Crystal  Symmetry  Case  Functional  Remark  Result
gas-phase reaction Pd(dmap)2 + H2O → Pd(OH)(dmap) + Hdmap  -  dmap: 1-dimethylamino-2-propoxo  transition-state theory on r2SCAN-D4//PBE0-D3(BJ)  not checked against measurements; the saddle lies below the separated products; the barrier from the reactants' complex may be much higher  log10 of the rate per molecule in s⁻¹ at a co-reactant partial pressure of 100 Pa and 200 °C -8.7; log10 of the rate per molecule in s⁻¹ at a co-reactant partial pressure of 100 Pa and 300 °C -5.4; log10 of the rate per molecule in s⁻¹ at a co-reactant partial pressure of 100 Pa and 400 °C -3.0
platinum  Fm$\bar{3}$m  intrinsic stacking fault (ISF) on (111), ε$_∥$ = −2% (biaxial, in-plane, tension positive)  DFT-r2SCAN  not checked against measurements  fault energy per unit area 242 mJ/m²